## Na3LiFeH6 in R-3m
DFT-HSE06 results
calculated minimum direct energy gap: 3.65 eV
calculated band-gap energy (incl. SOC): 3.53 eV

## SrMg2SnGe in I4mm
DFT-r2SCAN results
strontium electric field gradient (Vzz): 1.68 ×10²¹ V/m²
ηQ(Sr): 0.00
magnitude of CQ(Sr): 12.4 MHz
highest ν_NQR(Sr): 2.06 MHz
magnesium electric field gradient (Vzz): 0.24 ×10²¹ V/m²
ηQ(Mg): 0.69

## HfZr5Ga3 in P6_3/mcm
DFT-r2SCAN results
ρλ along the worst axis: 20.4 ×10⁻¹⁶ Ω m²

## Y3RuRh2 in P4/mmm
DFT-r2SCAN results
ratio of absorption cross-section to particle volume for a small sphere suspended in water at wavelengths of 400 to 700 nm: 21 μm²/μm³
ratio of absorption cross-section to particle volume for a small sphere suspended in water at wavelengths of 700 to 1350 nm: 6.5 μm²/μm³